r²SCAN+rVV10 predicts that TaHg2BiO3F3 (space group Pc, monoclinic) has a magnetic moment of 0.00 μ_B/atom.
r²SCAN+rVV10 predicts that Bi6GeTe9I2 (space group P-3m1, trigonal) has a magnetic moment of 0.00 μ_B/atom.
HSE predicts that lithium metatitanate (space group C2/c, monoclinic) has a magnetic moment of 0.00 μ_B/atom.
r²SCAN+rVV10 predicts that ZnAg2GeTe4 (space group I-42m, tetragonal) has a magnetic moment of 0.00 μ_B/atom.
r²SCAN gives FeNaS2 (space group C2/c, monoclinic) a magnetic moment of 0.00 μ_B/atom.
GGA-PBEsol gives Sn3AsTe2 (space group P-3m1) a magnetic moment of 0.00 μ_B/atom.
r²SCAN predicts that Na4GaAlTa2O10 (space group Cc) has a magnetic moment of 0.00 μ_B/atom.
r²SCAN+rVV10 gives SnSbSe3 (space group P21/m) a magnetic moment of 0.00 μ_B/atom.
r²SCAN+U gives MoCs3O4 (space group P21/m, monoclinic) a magnetic moment of 0.00 μ_B/atom.
GGA-PBEsol gives Ga3Lu (space group Pm-3m, cubic) a magnetic moment of 0.00 μ_B/atom.
HSE gives LaSbSiO6 (space group P21/m, monoclinic) a magnetic moment of 0.00 μ_B/atom.
r²SCAN predicts that Na2W2O7 (space group P21) has a magnetic moment of 0.00 μ_B/atom.